Simulation summary

formula & system & method & remark & ΔE$_{B}$(Hf 4f7/2) relative to the substrate line [eV] \\
\hline
clean m-HfO$_{2}$(001) & surface Hf atom (bonded to 5 O, and to O of the adsorbate; 0.7 Å below the adsorbate-free surface's top heavy atom) beside reacted MoO2Cl2 (split into ClMoO2 (on Hf and O) and Cl (on Hf)), surface coverage 0.95 nm⁻² & PBEsol ΔSCF on r2SCAN+rVV10 geometries & its lab check passed, but had no case like this; the surface is metastable, as it has a lower form; other products may be lower; less sure for a transition metal in a compound & -0.09 \\